Computed values

B3LYP-D4/C-PCM with no outer waters gives [Fe(CN)4(H2O)2]²⁻(aq) (octahedral, singlet, ligand bound by 4 C; ligand, in any protonation state: cyanide) (remark: a species may have a lower form) a shortest bond length from Fe to the ligand's C of 1.904 Å, a longest bond length from Fe to the ligand's C of 1.958 Å, a shortest bond length from Fe to water of 2.127 Å and a longest bond length from Fe to water of 2.137 Å.